Calculated properties

We ran DFT-r2SCAN on an O atom (bonded to 2 In and 1 Ga; 3.35 Å from the defect) at interstitial H (charge -1; as H on metal; nearest metals Ga at 1.6 Å, Ga at 2.6 Å, In at 2.7 Å, Zn at 2.9 Å and Ga at 3.0 Å) in amorphous InGaZnO4 (remark: not checked against measurements; a learned potential made the glass; usually not the lowest form at this charge; without the cell's charged background, about 0.2 eV higher per unit of positive charge; with the core hole its sign may differ) and found that its initial-state chemical shift of the O 1s binding energy from its mean in the defect-free film is -0.36 eV and its initial-state contribution to the O 1s binding energy shift, referenced to the same atom with no defect present is -0.21 eV.